Calculated properties

Formula  Space group  experiment  Functional  Remark  Formation energy [eV/atom]
Cs-Na-Bi compound CsNa2Bi  Fm-3m  -  DFT (r2SCAN)  -  -0.47
Ti3PtO  I4/mcm  -  hybrid DFT (HSE06)  -  -1.59
Ti3Se  Pm-3n  -  SG4  -  -0.48
Ca2BN2F  Pnma  -  OFR2  doubtful: it includes the strain energy of another functional's geometry  -1.97
tantalum niobium phosphide (Ta2NbP3)  R32  -  DFT-PBEsol  -  -1.05
ordered Zr0.25Ti0.75PtPd2  I4/mmm  -  PET-OMAD-S (machine-learned potential)  -  -0.80
ordered Ga0.6Al0.4As0.8Sb0.2  Cm  -  DFT (r2SCAN)  -  -0.45
Ba2V3O9  P21  -  hybrid DFT (HSE06)  doubtful: it includes the strain energy of another functional's geometry  -2.85
scandium niobium bismuth arsenide (Sc2Nb2BiAs)  Cmcm  -  DFT-PBEsol  -  -0.60
ordered CdS0.2Se0.2Te0.6  R3m  -  DFT (r2SCAN)  -  -0.61
Cd3Hg5Be2S2Te8  Pm  -  PET-OMAD-S (machine-learned potential)  -  -0.22
manganese boride (MnB3)  C2/m  -  DFT-PBEsol  -  -0.27
Cu-Al compound CuAl5  Pmmm  -  hybrid DFT (HSE06)  doubtful: it includes the strain energy of another functional's geometry  -0.02
Na3LiB4C4  P-6m2  -  WC  doubtful: it includes the strain energy of another functional's geometry  -0.12
9R perovskite barium metasilicate  -  BaSiO3 (P212121): formation enthalpy = -388.7 kcal/mol (298 K)  AM05  doubtful: it includes the strain energy of another functional's geometry  -2.76
tin selenide (Sn3Se4)  C2/m  -  r2SCAN+D3(BJ)-ATM  -  -0.39
Mg-Ag-Sn compound MgAgSn  F-43m  -  DFT-PBEsol  -  -0.20
Sc-Ti-Ir compound ScTiIr  Pnma  -  MACE-MPA-0 (machine-learned potential)  -  -0.77
lanthanum tin lead oxide (La4Sn3PbO4)  I4mm  -  SevenNet-0 (machine-learned potential)  -  -2.21
Cs3ClBr2  P-3m1  -  DFT (r2SCAN)  -  -2.16
CsAgTeS3  P2_1/c  -  MACE-MPA-0 (machine-learned potential)  -  -0.44
W-Mn compound W4Mn  I4/m  -  DFT-PBEsol  -  0.11
manganese vanadium tin selenide (MnVSn2Se8)  P-1  -  rev-vdW-DF2  not the ground state; doubtful: it includes the strain energy of another functional's geometry  -0.40
Ag2AsSe3  Imm2  -  MS0  doubtful: it includes the strain energy of another functional's geometry  -0.06
Sn4CdHgSe2Te4  C2  -  PET-OMat-S (machine-learned potential)  -  -0.28
lanthanum zirconium telluride (LaZrTe3)  C2/m  -  DFT-PBEsol  -  -1.21
RhPtGe2  Pmn21  -  optPBE-vdW  doubtful: it includes the strain energy of another functional's geometry  -0.48
ordered ScIn0.8Ga0.2  P4/mmm  -  MS1  doubtful: it includes the strain energy of another functional's geometry  -0.55
Na5HCl4  R-3m  -  PBEsol+D3  doubtful: it includes the strain energy of another functional's geometry  -1.70
Fe-Pt-Ni compound Fe2Pt5Ni3  C2/m  -  PET-OMat-S (machine-learned potential)  -  -0.20
Fr2TaOCl5  I4mm  -  DFT (r2SCAN)  -  -2.16
TaSn4S5Se5  Cm  -  HSE06+D3(BJ)  doubtful: it includes the strain energy of another functional's geometry  -0.59